* AlOCl on WTeSe: r²SCAN+rVV10 with HSE06 band edges CBO (AlOCl − WTeSe) 2.50 eV
* C2/c MgGeO3(110) on Pbam Ca2SnO4(111): r²SCAN+rVV10 W_sep 1.47 J/m^2, minimum interfacial distance 1.94 angstrom, interfacial dipole 1.74 eV
* junction between InAs and In₀.₆₂₅Al₀.₃₁₂₅Ga₀.₀₆₂₅As on GaSb(001): HSE06 + spin-orbit coupling CBO (In₀.₆₂₅Al₀.₃₁₂₅Ga₀.₀₆₂₅As − InAs) 0.379 eV, VBO (InAs − In₀.₆₂₅Al₀.₃₁₂₅Ga₀.₀₆₂₅As) 0.0337 eV, calculated band gap Eg of InAs 0.263 eV, calculated band gap Eg of In₀.₆₂₅Al₀.₃₁₂₅Ga₀.₀₆₂₅As 0.675 eV
* CaHf on a-ZrO₂: r²SCAN with HSE06 band edges (remark: a learned potential made the glass; doubtful) Schottky barrier height for holes 4.38 eV
* PtTeSe/PtS₂ heterobilayer: r²SCAN+rVV10 binding energy per unit area 15.1 meV Å⁻², interlayer distance d 3.35 angstrom, interfacial dipole 0.0293 eV
* Pm3̄m PrCd(100) deposited on Fm3̄m TiN(100): r²SCAN+rVV10 W_sep 1.64 J/m^2, minimum interfacial distance 2.53 angstrom, contact potential 0.171 eV
* P63/mmc Nb2AlC(0001) on Fm-3m MgO(100): r²SCAN+rVV10 minimum interfacial distance 2.56 angstrom, interfacial dipole 2.67 eV
* AuLu on a-SiO₂: r²SCAN (remark: a learned potential made the glass) metal gate effective work function 3.63 eV, work function of the metal surface exposed by separating the interface 3.29 eV, work of separation with slabs frozen at the interface geometry 1.97 J/m^2